Computed values

| Crystal | Symmetry | Case | Theory | Remark | Maximum local spin moment [Bohr magnetons] | Energy difference ΔE with respect to the unstrained lattice [meV per atom] | Mean in-plane stress σ∥ (positive = tensile) [GPa] | observed |
|---|---|---|---|---|---|---|---|---|
| AlFeBi₂O₆ | Pmm2 | +2% biaxial strain in the (001) plane, other dimensions held | rev-vdW-DF2 | not the ground state | 3.901 | 9.221 | 5.891 | - |
| rutile nickel difluoride | P4₂/mnm | +0.8% biaxial strain in the (001) plane | DFT (PBEsol) | - | 1.615 | 0.543 | 1.339 | unstrained NiF2 (rutile, P42/mnm): ordered moment = 2 μB (for Ni) |